Calculated properties

Task: estimate the harmonic transition-state theory on rev-vdW-DF2 result for CH₃OH(a) → CH₃(a) + OH(a) on bromine-precovered molybdenum (321) at 6.3 Br nm⁻² (surface cell area 1.11 nm²) (remark: this method missed its lab check on clean surfaces' barriers; a structure isn't fully relaxed; the layer rearranges into a higher form than its reference, and a lower one may exist; a lower path, on which other bonds change too, may exist).
Answer: log₁₀ of the forward rate constant k_f (s⁻¹) at 200 °C 5.1, log₁₀ of the forward rate constant k_f (s⁻¹) at 300 °C 6.9, log₁₀ of the forward rate constant k_f (s⁻¹) at 400 °C 8.2 and log10 of the reverse rate coefficient in s⁻¹ per surface site at 300 °C, for unit coverages of the reacting species -6.4

Task: estimate the harmonic transition-state theory on optB88-vdW//rev-vdW-DF2 result for the transfer of one hydrogen atom from CH₃CH₂OH* to the surface, leaving CH₃CH₂O*, on Ir(111) initially covered with 1.9 Cp rings/nm² (surface cell area 1.61 nm²) (remark: the same calculation in rev-vdW-DF2 missed its lab check on clean surfaces' barriers; the layer has a lower arrangement that the search missed).
Answer: log₁₀ of the forward rate constant k_f (s⁻¹) at 200 °C 6.8, log₁₀ of the forward rate constant k_f (s⁻¹) at 300 °C 7.7, log₁₀ of the forward rate constant k_f (s⁻¹) at 400 °C 8.4 and log10 of the reverse rate coefficient in s⁻¹ per surface site at 300 °C, for unit coverages of the reacting species 7.6